Calculated properties

- hydroxylated α-cristobalite SiO₂(101) (single silanols, 4.9 OH/nm²), reaction O-InMe2* + OH → O-InMe(OH)* + Me (ligand's substitution by a radical; following O-H* + InMe3 → O-InMe2* + CH4; the grafted In is bonded to one O and one OH of the surface), cell area 1.63 nm²: HSE06-D3(BJ)//r2SCAN+rVV10 calculated thin-slab band gap including surface states before the reaction 5.89 eV, pre-reaction HOMO level of the slab relative to E_vac -7.14 eV, lowest unoccupied energy level of the starting slab with respect to vacuum -1.25 eV, calculated final-state band gap Eg of the thin slab (with surface states, without any gas-phase product) 6.41 eV, highest occupied level of the slab relative to the vacuum level after the reaction and removal of any gaseous product -7.97 eV, lowest unoccupied eigenvalue of the final-state slab (E_vac = 0, any gas-phase product removed) -1.56 eV
- β-Si₃N₄(0001) with NH₂ at 6.0 × 10¹⁴ cm⁻² and NH at 6.0 × 10¹⁴ cm⁻², reaction N-H* + Al(iBu)3 → N-Al(iBu)2* + isobutane (first ligand exchange), cell area 1.50 nm²: HSE06-D3(BJ)//r2SCAN+rVV10 calculated thin-slab band gap including surface states before the reaction 4.14 eV, pre-reaction HOMO level of the slab relative to E_vac -4.87 eV, lowest unoccupied energy level of the starting slab with respect to vacuum -0.73 eV, calculated thin-slab band gap including surface states at the transition state 4.39 eV, calculated final-state band gap Eg of the thin slab (with surface states, without any gas-phase product) 4.17 eV, highest occupied level of the slab relative to the vacuum level after the reaction and removal of any gaseous product -5.03 eV
- hydrogen-passivated Si(100)-2×1 surface with one hydrogen atom on each dimer atom, etch step (*Si)2(*SiH)SiH + F2(g) → (*Si)2SiHF + *SiHF (F2 breaking the Si-Si dimer bond; biaxially strained by -2%), cell area 1.14 nm²: HSE06-D3(BJ)//r2SCAN+rVV10 (remark: its k-points omit Γ, so the gap may be too wide; the molecule's second half may instead land elsewhere or escape) calculated gap between the highest occupied and lowest unoccupied levels of the thin slab with adsorbed products, including surface states 2.07 eV